DFT results

Task: estimate the r²SCAN+rVV10 result for SrCdBiH in P4/nmm (remark: with a line 73% as strong at 771 cm⁻¹).
Answer: wavenumber of the most intense Raman band in the region above 50 cm⁻¹ 98 cm-1

Q: What does r²SCAN with independent particles and PBE0's gap, where absorption reaches 1 per μm give for O₄SnZr in Cmmm, orthorhombic (gap: own, wavelength: 589, thickness: 500) (remark: 0.71 eV above the gap)?
A: The photon energy at which the absorption coefficient reaches 1 μm⁻¹ is 5.42 eV.